First-principles data

Compound  System  Theory  Remark  Infrared intensity (per cell, field normal to the surface) [km/mol]
(101)-oriented alpha-cristobalite SiO2 with 4.9 Q3 Si-OH surface sites per nm²  band of the bend of OH bonded to Si (mixed with the Si-O stretch of OH bonded to Si; motion of the slab's own bonds; the lower in wavenumber of 2 such; 2 modes per cell) at the reacting site after the step O-SiMe3* + AlCl3 → O-AlCl2* + SiMe3Cl (earlier: SiMe3(NMe2) binds at O-H and loses NMe2 as HNMe2), 1.6 nm² cell  PBEsol  not checked against measurements; the product may have lower forms  0.3